When RhTe3 in Pnnm is calculated with r²SCAN+rVV10, the net magnetic moment μ is 0.00 Bohr magnetons per atom.
We ran r²SCAN+rVV10 on germanium oxide (GeO2) in Pnma and found that its net magnetic moment μ is 0.00 Bohr magnetons per atom.
When PdInSn2 in Cmce is calculated with r2SCAN, the net magnetic moment μ is 0.00 Bohr magnetons per atom.
We ran PBE on LuNiAl4 in Cmcm and found that its net magnetic moment μ is 0.00 Bohr magnetons per atom.
We ran r2SCAN on BaPtO3 in Pnma and found that its net magnetic moment μ is 0.00 Bohr magnetons per atom.
We ran r2SCAN on Fe5Co3P4 in Pm and found that its net magnetic moment μ is 0.80 Bohr magnetons per atom.
When BiFeSiO5 in C2/c is calculated with r2SCAN, the net magnetic moment μ is 0.00 Bohr magnetons per atom.
When AuS2Br in C2/m is calculated with r²SCAN+rVV10, the net magnetic moment μ is 0.00 Bohr magnetons per atom.
When Be5Co3O8 in C2 is calculated with r²SCAN+U, the net magnetic moment μ is 0.00 Bohr magnetons per atom.
When Li2PtSb in P4/nmm is calculated with r2SCAN, the net magnetic moment μ is 0.00 Bohr magnetons per atom.
When S2O6I4Cl4 in P-1 is calculated with r²SCAN+D4, the net magnetic moment μ is 0.00 Bohr magnetons per atom.
We ran r²SCAN+U+rVV10 on Ra3Cr2WO9 in R-3m and found that its net magnetic moment μ is 0.00 Bohr magnetons per atom.